First-principles data

Q: What does PBEsol give for a slab cut parallel to the (001) plane of YbPdZn intermetallic (thickness ~8 Å, Y replacing the outermost Yb atoms) (remark: doubtful)?
A: The density of states within about 0.2 eV of the Fermi level is 1.355 states/eV per atom.

Q: What does PBEsol give for Pd<sub>3</sub>CuGa<sub>2</sub> intermetallic (P4/mmm) (remark: doubtful)?
A: The density of states within about 0.2 eV of the Fermi level is 0.390 states/eV per atom.